First-principles data

ZrTiSe4 (P2/m), +1.5% biaxial strain in the (100) plane, other dimensions held by r²SCAN+D3(BJ) => average distance from each atom to its closest neighbor 2.602 Å, d_min(Ti–first shell) 2.585 Å, longest center-to-vertex distance in the Ti coordination polyhedron 2.589 Å
WSnS4, 2D form by DFT-PBEsol => average distance from each atom to its closest neighbor 2.427 Å, thickness between the outermost atoms 2.846 Å, cell parameter a 3.419 Å, b-axis length 6.486 Å, ⟨d⟩ from the W site to its 6 NNs 2.409 Å
PbSi3 (P-4m2), lattice parameters set to GeSi3 values by DFT-PBEsol => average distance from each atom to its closest neighbor 2.324 Å, ⟨d⟩ from the Pb site to its 4 NNs 2.491 Å
Ge3N2P2 (Pm), +2% (001) biaxial strain, out-of-plane dimension fixed by DFT-PBE => average distance from each atom to its closest neighbor 2.044 Å, d_min(P–first shell) 2.261 Å, longest center-to-vertex distance in the P coordination polyhedron 2.715 Å
MgCdZnO3 (Cm), +1.5% [010]/[001] shear strain by DFT-PBEsol => average distance from each atom to its closest neighbor 2.003 Å, d_min(Zn–first shell) 1.962 Å, longest center-to-vertex distance in the Zn coordination polyhedron 1.990 Å
Sn4S5Se3 (Cm), -4.5% biaxial strain in the (100) plane, other dimensions held by DFT-PBEsol => average distance from each atom to its closest neighbor 2.565 Å, d_min(S–first shell) 2.534 Å, longest center-to-vertex distance in the S coordination polyhedron 2.579 Å
PF5 (P6_3/mmc), +6.75% [1-100]/[0001] shear strain by r²SCAN+D3(BJ) => average distance from each atom to its closest neighbor 1.557 Å, d_min(P–first shell) 1.537 Å, longest center-to-vertex distance in the P coordination polyhedron 1.596 Å
HfWO4 (P4/mmm), +3% (110) biaxial strain, out-of-plane dimension fixed by DFT-PBEsol => average distance from each atom to its closest neighbor 2.168 Å, d_min(W–first shell) 2.159 Å, longest center-to-vertex distance in the W coordination polyhedron 2.159 Å
ordered Cd0.25Zn0.75S (P-43m), lattice parameters set to CdZn3Se4 values by DFT-PBEsol => average distance from each atom to its closest neighbor 2.471 Å, ⟨d⟩ from the S site to its 4 NNs 2.489 Å
ZrO2 (Pbcn), +2.25% shear strain between [100] and [001] by DFT-PBEsol => average distance from each atom to its closest neighbor 2.073 Å, d_min(Zr–first shell) 2.028 Å, longest center-to-vertex distance in the Zr coordination polyhedron 2.183 Å
ScInO3 (P6_3/mmc), lattice parameters set to ScGaO3 values by DFT-PBEsol => average distance from each atom to its closest neighbor 2.001 Å, ⟨d⟩ from the In site to its 5 NNs 1.963 Å
AgFeO2 (R-3m), +4.5% uniaxial strain along [1-100], other dimensions held by DFT-PBEsol => average distance from each atom to its closest neighbor 1.984 Å, d_min(Ag–first shell) 2.164 Å, longest center-to-vertex distance in the Ag coordination polyhedron 2.164 Å